HfSiO4 film on the Si(001) substrate, Si dangling bond (backed by two Si and one O) (charge -1; 0.3 Å into the Si from the interface; nearest its centre are Si at 0.0 Å, O at 1.8 Å and Si at 2.4 Å) in a stack
functional: PBEsol on HSE06 geometries
remark: atoms' shifts narrowly missed their lab check; one small model of the interface
average initial-state Hf 4f BE shift due to the defect for 2 atoms 3.9 Å from its center: -0.20 eV
initial-state Si 2p BE with the defect minus that without it, for one atom 4.0 Å from the defect center: -0.33 eV

amorphous HfO2 capacitor with TaN(001) electrodes and 4.8 excess O atoms per nm², O on N's site (0.9 Å outside the electrode's outer plane; nearest its centre are O at 0.0 Å, Hf at 2.1 Å and Ta at 2.2 Å) in a stack
functional: PBEsol on r2SCAN geometries
remark: atoms' shifts narrowly missed their lab check; one small model of the interface; the stack has a lower, rebuilt form
initial-state Hf 4f BE with the defect minus that without it, for one atom 2.1 Å from the defect center: -0.39 eV
initial-state ΔBE(Ta 4f) due to the defect (single atom, lower ΔBE of 2 site types 2.2 Å from defect center): -0.10 eV
initial-state Ta 4f BE shift due to the defect for the atom with the higher of 2 distinct values 2.2 Å from its center: 0.04 eV
initial-state Ta 4f BE with the defect minus that without it, for one atom 2.3 Å from the defect center: -0.04 eV
mean defect-induced chemical shift of the oxygen 1s binding energy (initial state, 2 atoms, lower-valued of 2 environments at 2.6 Å from the defect centre): -0.29 eV
defect-induced initial-state O 1s binding-energy shift averaged over 2 atoms 2.6 Å from the defect center (higher-valued of 2 site types at that distance): 0.01 eV

a-HfO2-coated WS2 monolayer, O vacancy (charge 0; 3.2 Å into the amorphous HfO2 from the interface; nearest its centre are Hf at 1.9 Å, Hf at 1.9 Å and Hf at 2.4 Å) in a stack
functional: PBEsol on HSE06+D3(BJ) geometries
remark: atoms' shifts narrowly missed their lab check; one small model of the interface
initial-state ΔBE(Hf 4f) due to the defect (single atom, lower ΔBE of 2 site types 1.9 Å from defect center): 0.13 eV
initial-state Hf 4f BE shift due to the defect for the atom with the higher of 2 distinct values 1.9 Å from its center: 0.20 eV
initial-state Hf 4f BE with the defect minus that without it, for one atom 2.4 Å from the defect center: -0.18 eV
initial-state ΔBE(O 1s) due to the defect (single atom, lower ΔBE of 2 site types 2.5 Å from defect center): 0.15 eV
initial-state O 1s BE shift due to the defect for the atom with the higher of 2 distinct values 2.5 Å from its center: 0.24 eV
initial-state O 1s BE with the defect minus that without it, for one atom 2.6 Å from the defect center: 0.18 eV

HfO2 (monoclinic, (001) orientation) on SiO2 (amorphous), O vacancy (charge +1; spin moment 1 μB; 5.9 Å into the monoclinic HfO2 from the interface; nearest its centre are Hf at 2.1 Å, Hf at 2.2 Å and Hf at 2.2 Å) in a stack
functional: PBEsol on HSE06 geometries
remark: atoms' shifts narrowly missed their lab check; one small model of the interface
initial-state Hf 4f BE shift due to the defect for the atom with the higher of 2 distinct values 3.6 Å from its center: 0.22 eV
initial-state Hf 4f BE with the defect minus that without it, for one atom 3.7 Å from the defect center: 0.20 eV

orthorhombic Hf0.5Zr0.5O2(100) on amorphous SiO2, O vacancy with added 2 H (charge +2; 0.7 Å into the amorphous SiO2 from the interface; nearest its centre are Si at 1.0 Å, O at 1.2 Å and H at 1.6 Å) in a stack
functional: PBEsol on HSE06 geometries
remark: atoms' shifts narrowly missed their lab check; one small model of the interface; the alloy is an ordered stand-in; includes a wider rearrangement of the stack
initial-state Hf 4f BE with the defect minus that without it, for one atom 3.2 Å from the defect center: 0.33 eV
defect-induced O 1s XPS binding energy shift in the initial-state approximation for an atom located 3.5 Å from the center of the defect, ranked 3rd of the 3 types there in descending order of value: 0.35 eV
initial-state O 1s BE shift due to the defect for the atom with the 2nd highest of 3 distinct values 3.5 Å from its center: 0.68 eV
defect-induced initial-state O 1s binding-energy shift for one atom 3.5 Å from the defect center (highest value among 3 site types at that distance): 0.74 eV
initial-state O 1s BE with the defect minus that without it, for one atom 3.6 Å from the defect center: 0.67 eV
average initial-state O 1s BE shift due to the defect for 2 atoms 3.7 Å from its center: 0.48 eV